Task: estimate the transition-state theory on ωB97M-V//r2SCAN+rVV10 result for the etch step (*Si)3SiH + HCl(g) → (*Si)3SiCl + H2(g) (HCl replacing H) on Si(111) with one H bonded to every outermost Si atom (1.15 nm² cell) (remark: r2SCAN+rVV10 missed its lab check on barriers).
Answer: log10 of the rate of crossing the barrier in s⁻¹ (from the gas at 1 Torr, per free site, 25 °C) -20.5, log10 of the rate of crossing the barrier in s⁻¹ (from the gas at 1 Torr, per free site, 250 °C) -10.3, log10 of the rate of crossing the barrier in s⁻¹ (from the gas at 1 Torr, per free site, 600 °C) -4.8 and log10 of the rate constant of crossing the barrier in s⁻¹ (from the adsorbed state, 25 °C) -13.2

Q: What does transition-state theory on HSE06-D3(BJ)//r2SCAN+rVV10 with a CCSD(T) cluster correction give for the etch step (*O)3SiF + COF2(g) → (*O)2SiF2 + *OCOF (COF2 breaking the Si-O back bond) on noncrystalline SiO2 surface with 4.1 OH per 100 Å² (at the Si that starts bonded to F at 1.58, O at 1.60, O at 1.61 and O at 1.63 Å, whose 1.63 Å bond breaks, 1.45 nm² cell) (remark: r2SCAN+rVV10 missed its lab check on barriers; one patch of a glass that a learned potential made; one site of one small amorphous model; the reference surface relaxed to a lower form; the surface is metastable, as it has a lower form)?
A: The log10 of the rate of crossing the barrier in s⁻¹ (from the gas at 1 Torr, per free site, 25 °C) is -29.7, the log10 of the rate of crossing the barrier in s⁻¹ (from the gas at 1 Torr, per free site, 250 °C) is -16.7, the log10 of the rate of crossing the barrier in s⁻¹ (from the gas at 1 Torr, per free site, 600 °C) is -9.6, the log10 of the rate constant of crossing the barrier in s⁻¹ (from the adsorbed state, 25 °C) is -25.3, the log10 of the rate constant of crossing the barrier in s⁻¹ (from the adsorbed state, 250 °C) is -9.8 and the log10 of the rate constant of crossing the barrier in s⁻¹ (from the adsorbed state, 600 °C) is -1.5.

Task: estimate the transition-state theory on RPBE//r2SCAN+rVV10 result for the reaction Si2H6(g) → Si2H5* + H* (dissociative adsorption) at two neighbouring rebonded atoms at a step's foot (bare Ge and bare Ge) on 2×1-reconstructed Si(001) with rebonded SB steps, otherwise H-terminated (4.73 nm² cell) (remark: r2SCAN+rVV10 missed its lab check on barriers).
Answer: log10 of the rate of crossing the barrier in s⁻¹ (from the gas at 1 Torr, per free site, 400 °C) -0.7, log10 of the rate of crossing the barrier in s⁻¹ (from the gas at 1 Torr, per free site, 600 °C) -0.1, log10 of the rate of crossing the barrier in s⁻¹ (from the gas at 1 Torr, per free site, 800 °C) 0.3 and log10 of the rate of crossing the barrier in s⁻¹ (from the gas at 1 Torr, per free site, 1000 °C) 0.6